Calculations on TiVB2 [Amm2] with r²SCAN yield a phonon-limited resistivity at 300 K along the best direction of 8.08 μΩ cm, a ratio of the highest to the lowest resistivity by direction of 2.72, a phonon-limited resistivity at 77 K by Ziman's formula in r2SCAN of 0.51 μΩ cm, a rise of the phonon-limited resistivity with temperature at 300 K in r2SCAN of 0.498 % per K, a Drude lifetime of the electrons at 300 K in r2SCAN of 17.3 fs and a plasma energy in r2SCAN of 4.52 eV.
Calculations on La2SiP2O2 [Ibam] with HSE06 yield a calculated least direct gap of 2.14 eV.
With r²SCAN, we obtain for a (110)-oriented Sr4La5C18 surface [P4/mmm] a surface energy of 0.5 J/m².
With r2SCAN+U, we obtain for TlMnAuO5 [Pbam] a net moment of 0.0 μB per atom.
With HSE06, we obtain for Ta2Ir2InSb [I-42d] (wavelength: 365) a refractive index at 365 nm on HSE06's bands of 4.49 and a birefringence at 365 nm on HSE06's bands of 0.099.
Calculations on MgAlSiP3 [Cc] (temperature: 300) with r²SCAN yield a lattice thermal conductivity along c at 300 K by the Boltzmann equation in r2SCAN of 28.57 W/(m K).
Calculations on a (010)-oriented surface of claudetite I (As2O3) with r2SCAN+rVV10 yield a surface energy of 0.2 J/m².
With r²SCAN, we obtain for Ga3AsP2 [P63mc] an energy of formation of -0.5 eV per atom.
Calculations on Gd2CuMnO6 [P21/m] with r2SCAN+U yield a net moment of 0.0 μB per atom.
Calculations on a (211)-oriented V3W surface [Pm-3n] with r²SCAN yield a work function of 4.3 eV.
With r2SCAN+U, we obtain for MgFe2PdO6 [R3] a shear modulus of 88 GPa and a Young's modulus of 229 GPa.
Calculations on La2W3O12 [C2/c] with HSE06 yield an energy of formation of -2.7 eV per atom. As measured, La2W3O12 (C2/c) has a formation enthalpy of -4540 kJ/mol.
With PBEsol, with HSE06's band energies, we obtain for TlErSe2 [R-3m] a weighted electron mobility, the mobility times the density-of-states mass to the power 3/2 of 78 cm²/(V s) and an electron mobility along c of 22 cm²/(V s).
Calculations on AgSe [Pbca] (temperature: 300, bands: hse06, carriers: holes, doping: 19) with strained cells' stresses (r2SCAN) yield a longitudinal modulus, as AMSET was given it of 67 GPa.
With r²SCAN, we obtain for Y3CCl3 [I4132] a width of the hyperbolic range of photon energy of 0.00 eV, a chroma C* of 13, a lightness L* of 54, a redness a* of 4, a yellowness b* of 12 and a least plasma energy over polarisations of 2.02 eV.
With Boltzmann equation in r2SCAN+rVV10, we obtain for Cs3Rb6Tl3Re12Te29Se [R3] (temperature: 300) a mean lattice thermal conductivity at 300 K by the Boltzmann equation in r2SCAN of 0.19 W/(m K), a lattice thermal conductivity in its worst direction at 300 K by the Boltzmann equation in r2SCAN of 0.19 W/(m K), a ratio of the best direction's lattice thermal conductivity to the worst's at 300 K by the Boltzmann equation in r2SCAN of 1.05, a mean width of the phonons, as a share of their frequency, in r2SCAN with dispersion forces at 300 K of 5.0 % and a share of the lattice thermal conductivity that is tunnelling between modes in r2SCAN with dispersion forces at 300 K of 64 %.